First-principles data

Task: estimate the N12-SX result for a (010)-oriented Hg2CdS2Se surface (Cmc21, #36) (10.9-Å-thick slab).
Answer: theoretical energy gap 1.52 eV

Task: estimate the r²SCAN+SOC result for IrRh2In4 (R-3m).
Answer: theoretical energy gap 0.00 eV

Q: What does HISS give for a (010)-oriented CoScP surface (Pnma, #62) (9.3-Å-thick slab)?
A: The theoretical energy gap is 0.00 eV.

Task: estimate the DFT (PBEsol) result for the (11-20) surface of LaHfAu2Ga2 (P-6m2) (4.4 Å film).
Answer: theoretical energy gap 0.00 eV

Q: What does r2SCAN meta-GGA give for a film, in (100) orientation, of CdCsAs (ca. 9 Å thick, in the ordered crystal's own setting, outermost As sites occupied by Sb)?
A: The theoretical energy gap is 0.69 eV.

Q: What does HSE06 hybrid DFT give for a (11-20)-oriented Sc2Y3 surface (R-3m, #166) (3.4-Å-thick slab)?
A: The theoretical energy gap is 0.00 eV.

Task: estimate the HISS+SOC result for the (010) surface of Ir2Rh3 (P21/m) (7.6 Å film).
Answer: theoretical energy gap 0.00 eV

Q: What does DFT-LDA give for YSiGeTaO8 (I-4m2, #119)?
A: The theoretical energy gap is 3.41 eV.